Compound  Symmetry  System  Functional  Remark  Result  measured
CuAl₅  Pmmm  -  MACE-MPA-0 (machine-learned potential)  -  isotropic shear modulus μ (Hill approximation) 21.71 GPa; polycrystalline Young's modulus (Hill) 60.01 GPa; Poisson's ratio (Voigt–Reuss–Hill average) 0.382; isotropic aggregate VP 5.675 km s⁻¹; polycrystalline transverse sound velocity 2.479 km s⁻¹; θD from the mean sound velocity 333.9 K  -
CaY₂TiO₆  R3  -  MACE-MPA-0 (machine-learned potential)  -  enthalpy of formation -3.44 eV atom⁻¹  -
CuAu-ordered GaAlN2  P-4m2  +3.38% shear strain between [100] and [001]  r2SCAN  -  average nearest-neighbor distance 1.897 Å; smallest first-neighbour distance of gallium 1.938 Å; maximum first-shell Ga–neighbour separation r_max 1.966 Å  -
In3BP4  Pmm2  on the lattice of Ga3BP4  HISS+SOC  -  computed bandgap energy 0.97 eV  -
KIF  I4/mmm  -  PBEsol  without LO-TO splitting  highest optical phonon frequency at Γ 291 cm-1  -
InGa₄AsP₄  R3m  -  OFR2  -  computed bandgap energy 0.97 eV  -
Zr₆CO₅  P4/mmm  -  r2SCAN  -  crystallographic density Dx 6.804 g cm⁻³; average nearest-neighbor distance 2.225 Å; lattice constant a 3.158 Å; lattice parameter c 15.64 Å; O-site bond length averaged over the 6 nearest neighbours 2.412 Å  -
K2FCl  R-3m  -  PBEsol  -  c33 38.11 GPa; c44 17.43 GPa; Poisson's ratio (Voigt–Reuss–Hill average) 0.277; isotropic aggregate VP 4.214 km s⁻¹; polycrystalline transverse sound velocity 2.342 km s⁻¹; θD from the mean sound velocity 269.1 K  -
Cu3Au-type Ni₃Sn  -  +1.6% [001] uniaxial strain  LDA  -  frequency of the lowest Γ-point optical mode (negative values denote imaginary frequencies) 140.7 cm-1  -
silicon(IV) oxide  C2/m  -  r²SCAN0  -  computed bandgap energy 9.82 eV  SiO2 (hexagonal, P3121): band gap = 8.9 eV (direct)
Ba₂Sr₂Zn₄Si₃Ge  I4mm  -  PBEsol  -  enthalpy of formation -0.42 eV atom⁻¹  -
ZrRuNiZn  Pmmm  -  r2SCAN  -  volume 14.5 Å³/atom  -